At the DFT (PBEsol) level, SnPb3S4 (space group Cmmm) shows a maximum first-shell bond length around sulfur of 2.967 Å. At the DFT (PBEsol) level, Sn3S2Se (space group Immm) (-1% biaxial strain in the (100) plane) shows a maximum first-shell bond length around sulfur of 2.880 Å and a lattice strain Δd/d0 of the (100) planes of 0.789 %. According to PBE+D3(BJ), Sb4S3Se3 (space group Pmc21) (+3.6% uniaxial strain along [001]) has a maximum first-shell bond length around sulfur of 2.678 Å and an average lateral strain of -0.611 %. According to PBE+D3(BJ), W2Mo2S7Se (space group Cm, no. 8) (+0.5% [001] uniaxial strain) has a maximum first-shell bond length around sulfur of 2.417 Å and an average lateral strain of -0.084 %. At the DFT (r2SCAN) level, TiMo2SnS8 (space group C2/m, no. 12) (biaxial ε∥ = +0.8%, (001) plane) shows a maximum first-shell bond length around sulfur of 2.614 Å and a lattice strain Δd/d0 of the (001) planes of -0.333 %. At the DFT (PBEsol) level, Mg3Se2S (space group Cmc21, no. 36) (biaxial ε∥ = +1.5%, (010) plane) shows a maximum first-shell bond length around sulfur of 2.470 Å and a lattice strain Δd/d0 of the (010) planes of -1.659 %. According to PBE+D3(BJ), W3MoS6Se2 (space group Imm2, no. 44) (biaxial ε∥ = +2%, (010) plane) has a maximum first-shell bond length around sulfur of 2.428 Å and a lattice strain Δd/d0 of the (010) planes of -0.664 %. At the DFT (PBEsol) level, V2SeS (space group Pmmn, no. 59) (biaxial ε∥ = +0.8%, (010) plane) shows a maximum first-shell bond length around sulfur of 2.320 Å and a lattice strain Δd/d0 of the (010) planes of -0.560 %. At the PBE+D3(BJ) level, In3TeSeS (space group Cm, no. 8) (biaxial ε∥ = +2%, (100) plane) shows a maximum first-shell bond length around sulfur of 2.598 Å and a lattice strain Δd/d0 of the (100) planes of -1.070 %. According to DFT (PBEsol), InNbO2S2 (space group P21) (+1.6% biaxial strain in the (001) plane) has a maximum first-shell bond length around sulfur of 3.230 Å and a lattice strain Δd/d0 of the (001) planes of -0.805 %. At the DFT (PBE) level, AuSbS2 (space group C2/m, no. 12) (at 2 GPa) shows a maximum first-shell bond length around sulfur of 2.784 Å and a volume strain εV of -4.119 %. According to DFT (r2SCAN), GeSb2S2Te2 (space group Cm, no. 8) (at 1 GPa) has a maximum first-shell bond length around sulfur of 3.127 Å and a volume strain εV of -4.755 %. At the rev-vdW-DF2 level, Pd2SeS3 (space group Pc, no. 7) (biaxial ε∥ = +1.6%, (001) plane) shows a maximum first-shell bond length around sulfur of 2.359 Å and a lattice strain Δd/d0 of the (001) planes of -0.447 %. According to PBE+D3(BJ), W2S3Se (space group Cm, no. 8) (biaxial ε∥ = -2%, (100) plane) has a maximum first-shell bond length around sulfur of 2.402 Å and a lattice strain Δd/d0 of the (100) planes of 1.075 %. At the PBE+D3(BJ) level, WSeS (tungsten sulfide selenide) (space group Cm, no. 8) (biaxial ε∥ = +2%, (001) plane) shows a maximum first-shell bond length around sulfur of 2.423 Å and a lattice strain Δd/d0 of the (001) planes of -1.058 %. According to rVV10, SiSI2 (space group C2/m) (+3% uniaxial strain along [010]) has a maximum first-shell bond length around sulfur of 2.073 Å and an average lateral strain of -1.344 %.